DFT results

GGA-PBEsol run on Al3 Cu2 Ni1 in P3̄m1 finished: DOS within ~0.2 eV of E_F = 0.202 states/eV per atom, polycrystalline shear modulus in the Voigt-Reuss-Hill approximation = 62.63 GPa, polycrystalline Young's modulus (Hill) = 164.7 GPa, elastic stiffness c11 = 266.1 GPa, elastic stiffness c12 = 101.7 GPa, elastic stiffness c13 = 73.67 GPa
r2SCAN meta-GGA run on ZrAgGa in P-6m2, on the lattice of ZrAgAl finished: DOS within ~0.2 eV of E_F = 0.592 states/eV per atom, ⟨v_F⟩ = 4.090 10⁵ m/s, isotropically averaged Drude plasma energy = 3.970 eV, intraband plasma energy for polarisation parallel to the basal plane = 3.286 eV, ω_p ∥ c = 5.068 eV, product of resistivity and electron mean free path, averaged over directions = 14.82 10⁻¹⁶ Ω m²
DFT-LDA run on Ag2 Ca1 Ge1 Si1 in I4mm finished: DOS within ~0.2 eV of E_F = 0.267 states/eV per atom
r2SCAN+SOC run on La3 N3 Zn1 in P4/mmm finished: DOS within ~0.2 eV of E_F = 0.380 states/eV per atom
r2SCAN meta-GGA run on BaNiSe3 in P63/mmc finished: DOS within ~0.2 eV of E_F = 0.457 states/eV per atom
r2SCAN meta-GGA run on Sn3 Zn7 in C2/m (remark: doubtful: it relaxed to a cell whose proportions differ from the given one's by over 8%) finished: DOS within ~0.2 eV of E_F = 0.299 states/eV per atom
DFT-LDA run on S1 Se2 Te1 Ti2 in P3m1 finished: DOS within ~0.2 eV of E_F = 0.400 states/eV per atom
r2SCAN+SOC run on As1 Ca2 Cu2 Sb1 in P6̄m2 finished: DOS within ~0.2 eV of E_F = 0.155 states/eV per atom